Simulation summary

At the revTPSS level, TaSbO₅ (space group I4mm) shows an effective mass of electrons of 0.99 m_e.
According to DFT (r2SCAN), cubic RbCdF₃ has an average volume per atom of 17 Å^3/atom.
At the DFT (PBE) level, ZrNiSi₂ (space group Pmn2₁) shows an E_form of -0.6 eV/atom.
At the LAK level, WSiC₂ (space group P6₃mc) (-1.5% uniaxial strain along [0001]) shows a computed VBM–CBM gap of 0.0 eV.